{"formula": "H(ads) on Ru(0001) predosed with Si to 12.6 atoms per nm²", "case": "1.59 nm² cell", "xc": "optB88-vdW//rev-vdW-DF2", "remark": "the same calculation in rev-vdW-DF2 missed its lab check on clean surfaces; an adsorbed state may be short-lived; the layer has a lower arrangement that the search missed; the search may have missed a lower arrangement of the layer; the clean surface's cell may differ in width", "change in adsorption energy relative to the clean surface (positive = weaker binding) [eV]": 0.00}
{"formula": "Ir(C2H4)2(2,4-pentanedionate) adsorbed on Ir(211) with a precoverage of 7.7 O per nm²", "case": "1.82 nm² cell, acac: acetylacetonate", "xc": "r2SCAN+rVV10//rev-vdW-DF2", "remark": "the same calculation in rev-vdW-DF2 missed its lab check on clean surfaces; it may split as it lands", "change in adsorption energy relative to the clean surface (positive = weaker binding) [eV]": 1.19}